DFT results

crystal, space group, functional, remark, largest atomic moment [μB], magnetisation [T], lead of parallel spins over the best other order [meV per magnetic atom]
Al2VO5, C2/c, r2SCAN+U, the magnetic order is undecided, 0.78, 0.00, 0.0